First-principles data

crystal & case & theory & remark & E$_{seg}$ relative to a substitutional site in bulk Ru (negative if bound) [eV] \\
\hline
S solute at the (10$\bar{1}$1)[1$\bar{2}$10] symmetrical tilt grain boundary in hcp Ru & solute on the Ru site 1.9 Å away from the interface plane, boundary area of 0.66 nm² per solute atom & DFT (r2SCAN) & this method missed its lab check & -0.66 \\